Task: estimate the MACE-MPA-0 (machine-learned potential) result for Zr8W [I4/mmm].
Answer: formation energy from the elements 0.1 eV/atom

Task: estimate the PET-OMat-S (machine-learned potential) result for NbFeAs [P-62m] (remark: not the ground state).
Answer: cell volume per atom 14 Å³/atom

Q: What does MN12-SX give for Pb2Zr3O8 [C2/m] (+1.5% biaxial strain in the (010) plane, other dimensions held)?
A: The calculated direct band gap is 4.771 eV.

Q: What does optB86b-vdW give for triclinic C₂₀H₁₉NO₄ [#2]?
A: The calculated direct band gap is 1.931 eV.